Simulation summary

Compound	System	Method	Remark	lg(r/s⁻¹) per free surface site at 25 °C, starting from the gas at a pressure of 1 Torr	lg(r/s⁻¹) per free surface site at 250 °C, starting from the gas at a pressure of 1 Torr	lg(r/s⁻¹) per free surface site at 600 °C, starting from the gas at a pressure of 1 Torr	log10(k/s⁻¹) from the adsorbed state at 25 °C	log10(k/s⁻¹) from the adsorbed state at 250 °C	log10(k/s⁻¹) from the adsorbed state at 600 °C
pristine anatase TiO2(101)	etch step NF3(g) → F (on 1 Ti) + F (on 2 Ti) + NF (on 1 O), which frees NOF (NF3 breaking its N-F bond), 1.16 nm² cell	transition-state theory on HSE06-D3(BJ)//r2SCAN+rVV10	not checked against measurements	-11.4	-5.8	-2.6	-5.4	2.2	6.3